InP, V_P, spin magnetic moments of 1 and 0 μB in charge states 0 and -1, respectively | HSE06 (remark: one charge is never the lowest (negative U); such values missed their lab check) | emission FWHM at 0 K for hole capture in charge state -1: 0.15 eV
amorphous Ga-Zn-O with Ga:Zn = 1:2, Ga atom (neighbours O at 1.86, 1.88 and 1.94 Å; nearest metal Zn at 3.17 Å; 1.72 Å from the defect) with the most spin in its sphere at an O vacancy (charge +1; the missing O was bonded to 2 Ga and 2 Zn; nearest metals Ga at 1.7 Å, Zn at 2.4 Å, Zn at 2.7 Å, Ga at 2.9 Å and Zn at 3.3 Å) | LAK on r²SCAN geometries (remark: not checked against measurements; a learned potential made the glass; it may ionize in a larger cell; the isotropic part lacks core polarization; this form is never the stable one in HSE06) | isotropic average Tr(A)/3 of the ⁶⁹Ga hyperfine tensor: 3832 MHz | principal value of A(⁶⁹Ga) with the smallest magnitude: 3753 MHz | principal ⁶⁹Ga HFCC (middle in magnitude): 3755 MHz | largest-magnitude principal value of the ⁶⁹Ga hyperfine tensor: 3987 MHz
a-Si₃N₄ slab terminated by NH₂ (4.3 nm⁻²) and NH (4.3 nm⁻²), reaction [C5H7O2]* + Mo(PhEt)2 → [C5H7O2]Mo(PhEt)* + PhEt (Mo(PhEt)2 = bis(ethylbenzene)molybdenum) at a full inhibitor layer of acetylacetone (enol) (bound by Hacac + NH2* → C5H7O2* + NH3; 3.4 per nm²), less one molecule per cell,, 1.16 nm² periodic slab, gas held at 10 Pa | transition-state theory on rev-vdW-DF2//r²SCAN+rVV10 (remark: not checked against measurements; crowded by its periodic images; from a constrained structure, not a true saddle; its edge-sharing tetrahedra may be unusually reactive; one patch of a glass that a learned potential made; the slab has a lower form; the top may be a constrained point on the way into the layer; with estimated vibrations) | base-10 logarithm of the per-site net rate in s⁻¹ at 150 °C, assuming no competing reactions: -10.3 | base-10 logarithm of the per-site net rate in s⁻¹ at 250 °C, assuming no competing reactions: -8.9 | base-10 logarithm of the per-site net rate in s⁻¹ at 350 °C, assuming no competing reactions: -7.9
amorphous InGaZnO₄, H atom (neighbours Zn at 1.59 Å (which has 3 O), Zn at 1.77 Å (3 O); nearest O at 2.84 and 2.90 Å) at an O vacancy holding two H (charge 0; as two H on metals; the missing O was bonded to 1 Ga and 3 Zn; nearest metals Zn at 1.7 Å, Zn at 1.9 Å, Zn at 2.5 Å, Ga at 3.1 Å and In at 3.4 Å) | HSE06 on r²SCAN geometries (remark: such values missed their lab check, which had only other elements; a learned potential made the glass) | ²H quadrupole coupling constant C_Q: 0.053 MHz | ηQ: 0.66
the gas-phase dissociative ionization e⁻ + Si(NEtMe)(OMe)3 → Si(NEtMe)(OMe)2 + OCH3⁺ (rearranged) + 2 e⁻ | PBE0-D3(BJ)//ωB97X-D3(BJ) (remark: not checked against measurements) | thermodynamic threshold (T = 0 K): 12.32 eV
production of NH₂⁻ plus Zr(NH₂)₂ by dissociative attachment of a free electron to vapor-phase Zr(NH₂)₃ | r²SCAN-D4//ωB97X-D3(BJ) (remark: not checked against measurements; a ground state's spin is unsure) | thermodynamic threshold (T = 0 K): 3.87 eV
amorphous In-Ga oxide (In:Ga = 3:1), O atom (bonded to 4 In; 3.98 Å from the defect) at an O vacancy holding one H (charge -1; as H on metal; the missing O was bonded to 3 In and 1 Ga; nearest metals Ga at 1.3 Å, In at 1.7 Å, In at 2.6 Å, In at 2.6 Å and In at 3.7 Å) | r2SCAN (remark: not checked against measurements; a learned potential made the glass; metals trap two of the electrons, and in HSE06 such forms are almost never as stable as charge +1; without the cell's charged background, about 0.2 eV higher per unit of positive charge; with the core hole its sign may differ) | initial-state O 1s core-level shift (CLS) from the mean O binding energy in the defect-free film: 0.40 eV | change in the atom's initial-state O 1s binding energy on introducing the defect: -0.12 eV
gas-phase dissociation Al(iPr)Cl⁺ → Al(iPr) + Cl⁺ | ωB97M-V//ωB97X-D3(BJ) (remark: not checked against measurements) | dissociation energy at 0 K: 9.93 eV
perovskite SrTiO₃ supercell of 8 formula units with 1 Ti replaced by Ca and 1 O removed, minimum-energy configuration among those sampled, fully optimized, P1 symmetry, a ≤ b ≤ c in pseudocubic notation, monodomain, clamped-cell response at 0 K | LDA (remark: the same calculation in r2SCAN+rVV10 missed its lab check; a very soft mode makes the permittivity uncertain along one axis; the cell is polar, so this may be a frozen ferroelectric's response; omits the quantum motion that keeps real SrTiO3 non-polar) | mean static dielectric constant ε0: 98.5 | static κ along the a axis: 58.6 | b-axis static k value: 133 | c-axis static κ: 104
MeCHO adsorbed on TiN(111), with a full layer of O in the places of the next N, molecular adsorption, coverage 1.08 nm⁻² | r²SCAN+rVV10 (remark: an idealized termination; a bond of the surface opens) | E_def,surf: 1.49 eV | ΔE_def of the adsorbate: 0.19 eV | adsorbate-slab interaction energy, excluding deformation energies: -2.32 eV | ΔEc,nl on adsorption (nonlocal dispersion term): -0.12 eV
Ga-substituted wurtzite Al₀.₇₅Sc₀.₂₅N (8.33% cation-site substitution), 0 GPa, one Al₃₂Sc₁₂Ga₄N₄₈ quasirandom supercell, lowest of the unconstrained ferroelectric switching paths found, 48 formula units | PBEsol (remark: not checked against measurements) | activation barrier for ferroelectric switching: 71.5 meV per formula unit
O vacancy close to the SiO₂/GaN interface for the two polar orientations of GaN, amorphous SiO₂ on GaN(0001̄) (N face), interface no. 2, 4.8 Å from the interface into the SiO₂, site with 2 Si nearest neighbours | HSE06 (remark: one site in one model; this method missed its lab check) | Fermi-contact term A_iso for Si-29, atom of highest spin density, q = +1: -1405.5 MHz
aqueous conversion of [Co(C2H4O7P2)(H2O)4]²⁻ (octahedral, quartet, ligand bound by 2 phosphoryl O, protonated at alcohol O) to [Co(C2H5O7P2)(OH)(H2O)]²⁻ (tetrahedral, quartet, ligand bound by 2 phosphoryl O, protonated at alcohol O and phosphoryl O), balanced by liquid water; ligand, in any protonation state: 1-hydroxyethane-1,1-diphosphonate | LC-ωPBE-D3(BJ)/SMD//B3LYP-D4 with no outer waters (remark: not checked against measurements) | Gibbs energy change under standard-state conditions at 25 °C: -3.9 kJ/mol
In-doped Mo(100) (one substitutional In in the topmost layer) | RPBE on rescaled rev-vdW-DF2 geometries (remark: the same calculation in rev-vdW-DF2 missed its lab check on pure metals) | formation energy of substitutional In at the Mo site relative to InH₃(g) − 3/2 H₂(g) and Mo(s): -3.19 eV | solute segregation energy (zero at the corresponding site 4.6 Å deep, negative where this site is more stable): -2.96 eV
monoclinic (P21/c) Hf0.5Zr0.5O2 with N on 3.12% of the anion sites and compensating vacancies on 1.56% of the O sites, stress-free, one quasi-random Hf16Zr16O61N2 cell | r2SCAN (remark: not checked against measurements) | shortest pseudocubic lattice parameter: 5.143 Å | bpc (apc ≤ bpc ≤ cpc): 5.201 Å | maximum pseudocubic lattice parameter: 5.316 Å
bare Ru(0001), reaction Mo(NMe2)4 → C8H23MoN4* + H* (by C-H scission; Mo(NMe2)4 = tetrakis(dimethylamido)molybdenum), 1.01 nm² cell, gas at 10 Pa | transition-state theory on optB88-vdW//r²SCAN+rVV10 (remark: r2SCAN+rVV10 missed its lab check on sticking probabilities; crowded by its periodic images) | base-10 logarithm of the per-site net rate in s⁻¹ at 150 °C, assuming no competing reactions: 4.2 | base-10 logarithm of the per-site net rate in s⁻¹ at 250 °C, assuming no competing reactions: 4.1 | base-10 logarithm of the per-site net rate in s⁻¹ at 350 °C, assuming no competing reactions: 4.1 | base-10 logarithm of the per-site net rate in s⁻¹ at 450 °C, assuming no competing reactions: 4.1
hydroxylated (0001) surface of α-Al₂O₃ with a bridging OH density of 15.3 nm⁻², C atom (in a molecule with no bond to the surface; bonded to 2 H, O and C) of intact adsorbed EtOH, at a coverage of 0.73/nm² | HSE06 ΔSCF on r²SCAN+rVV10 geometries (remark: not checked against measurements) | core-level C 1s binding-energy shift (relative to C bonded to 2 H, O and C in gaseous EtOH): -1.13 eV
α-cristobalite SiO₂ (101) with silanol number αOH = 4.9 nm⁻² (single silanols), Si atom (in a molecule with no bond to the surface; bonded to O and 3 C) of intact adsorbed SiMe3(OEt), at a coverage of 0.61/nm² | PBEsol ΔSCF on r²SCAN+rVV10 geometries (remark: not checked against measurements) | core-level Si 2p3/2 binding-energy shift (relative to Si bonded to O and 3 C in gaseous SiMe3(OEt)): 0.12 eV
shorted metal-ferroelectric-metal structure of Pca2_1 Hf₀.₅Zr₀.₅O₂(001) with W(110) as top and bottom electrodes, 8 cation planes thick, ordered alloy, bcc W strained to fit the film, abrupt single-domain model, polarization counted from cubic fluorite, with Nb in place of all the outermost cations and 1/2 O added for each outermost cation at its top interface, at the top electrode | RPBE on r²SCAN+rVV10 geometries (remark: the same calculation in r2SCAN+rVV10 missed its lab check; includes any change in the interface's bonding) | electron barrier change ΔΦn upon polarization switching (away from the electrode minus toward it): 0.19 eV
amorphous In-Ga-O with In:Ga = 1:1, In atom (with a share of the trapped electrons; neighbours O at 2.09, 2.18, 2.24 and 2.36 Å; nearest metal In at 2.98 Å; 1.72 Å from the defect) at an O vacancy (charge 0; the missing O was bonded to 3 In; nearest metals In at 1.7 Å, In at 1.9 Å, In at 2.6 Å, Ga at 3.4 Å and Ga at 3.5 Å) | HSE06 on r²SCAN geometries (remark: such values missed their lab check, which had only other elements; a learned potential made the glass) | QCC C_Q for In-115: 314 MHz | ηQ: 0.40
pseudomorphic Co on Pd(110) | RPBE (remark: the same calculation in r2SCAN+rVV10 missed its lab check on wetting; the program warned about an electronic state; the slab's magnetism may be an artefact) | wetting energy per atom for monolayer 1 (relative to unstrained bulk metal, negative if wetting is favorable): 0.35 eV | areal energy cost of depositing the first monolayer from the bulk metal (negative if favorable): 0.51 J/m² | binding energy per atom of the first monolayer relative to free atoms (positive = bound): 4.00 eV
Co_Al substitution at the Σ3 (112)[11̄0] STGB in CsCl-type RuAl, solute coverage 2.29 atoms/nm² | LDA + Landauer transport (remark: the same calculation in r2SCAN missed its lab check on pure metals' clean boundaries; what a magnetic solute adds depends strongly on the functional; the functionals differ on the solute's moment; may not be converged; its magnetic state is unsure) | spin-up specific resistance: 2.09 fΩ m² | AR_↓: 2.29 fΩ m²
aluminum–argon neutral-atom pair in isolation, lowest-energy spin-unrestricted solution found | scalar-relativistic r²SCAN | ⟨S²⟩ value at R = 1.5 Å: 0.77 | ⟨S²⟩ value at R = 1.6 Å: 0.77 | ⟨S²⟩ value at R = 1.8 Å: 0.77 | ⟨S²⟩ value at R = 2 Å: 0.77 | ⟨S²⟩ value at R = 2.2 Å: 0.77 | ⟨S²⟩ value at R = 2.4 Å: 0.77
unsupported (1̄01) nanosheet comprising 8 cationic layers of m-Hf₀.₅Zr₀.₅O₂ (P21/c), alternating Hf and Zr planes, 1×2 supercell, clean surfaces | r²SCAN+rVV10 (remark: not checked against measurements) | mean cation q_Bader (cation layer 1 from the surface, two-face average): 2.58 e | mean cation q_Bader (cation layer 2 from the surface, two-face average): 2.65 e | mean cation q_Bader (cation layer 3 from the surface, two-face average): 2.66 e | mean cation q_Bader (cation layer 4 from the surface, two-face average): 2.67 e
reaction Mo3Si(s) + MoO2Br2(g) → MoBr2(s) + SiO2(s) + 3 Mo(s) | RPBE//rev-vdW-DF2 (remark: this method missed its lab check, putting depositions too far uphill) | ΔE_elec of reaction: -2.05 eV | reaction free energy at 200 °C with each gas at 1 bar: -0.83 eV | reaction free energy at 300 °C with each gas at 1 bar: -0.59 eV | reaction free energy at 400 °C with each gas at 1 bar: -0.36 eV
OH on 1 ML H-capped Si(111) (one H atop each top Si), molecular adsorption, coverage 0.87 nm⁻² | HSE06-D3//r²SCAN+rVV10 (remark: not checked against measurements; a bond of the surface opens) | adsorption energy, defined as E(adsorbate/surface) − E(surface) − E(free adsorbate): -2.03 eV
hexagonal BN, Ag_B | r²SCAN+rVV10 (remark: this charge state isn't settled) | Bader charge on Ag for defect charge state q = +1: 0.90 e | Bader charge on Ag for defect charge state q = 0: 0.74 e
Si₂H₆* dissociation to SiH₃SiH₂* + H* over Cl-precovered (10.3 nm⁻²), Si-terminated C54-TiSi₂(111), A = 1.36 nm² | RPBE//rev-vdW-DF2 (remark: the surface itself rearranges; the layer rearranges into a lower form than its reference; an adsorbed state may be short-lived; the layer rearranges into a higher form than its reference, and a lower one may exist; the layer has a lower arrangement that the search missed; the barrier may be too high, as the path starts above the reactants' lowest state; counts from the reactant's rearranged layer; the top may be too high, as its layer is in a higher form than the reactant's; may include a further rebuilding of the surface) | transition-state energy relative to the separately adsorbed products: 1.91 eV
monoclinic (P21/c) HfO2 with Sn on 18.8% of the cation sites, stress-free, one quasi-random Hf26Sn6O64 cell | PBEsol (remark: not checked against measurements) | direction-averaged optical permittivity: 4.96
clean Si(001)-2×1 with its top two layers of Ge, reaction Ge2H6(g) → GeH3* + GeH3* (dissociative adsorption; the two halves go to facing atoms of two dimer rows) at whichever two nearby dimer atoms give the lowest path (bare Ge and bare Ge), surface supercell of 2.36 nm² | rev-vdW-DF2//r²SCAN+rVV10 (remark: not checked against measurements) | reactant adsorption energy (negative if bound): -0.52 eV | reaction energy from separated reactants to product: -1.12 eV | energy of reaction from isolated reactants to product, at the best site identified: -1.61 eV
HfO₂ [Pca2₁], Oᵢ, charge -1, spin 1/2, about C1 symmetry, nucleus: Hf with 8 O at 2.05 to 2.32 Å, 4.31 Å from the atom with the most spin | r²SCAN on HSE06 geometries (remark: this charge is never the stable one; the electron may be partly the host's own) | Voronoi spin population of the atom: 0.019 electrons
a 5-layer stack of WSe2 in AbA BaB CbC BcB CbC stacking, sites lettered from the bottom, anions in capitals | r²SCAN+rVV10 (remark: not checked against measurements) | energy of the valence band top at the Gamma point measured from the vacuum level above: -5.050 eV | contribution of layer 1 from the bottom to the valence band maximum: 10 % | contribution of layer 2 from the bottom to the valence band maximum: 37 % | contribution of layer 3 from the bottom to the valence band maximum: 34 % | contribution of layer 4 from the bottom to the valence band maximum: 16 % | contribution of layer 5 from the bottom to the valence band maximum: 3 %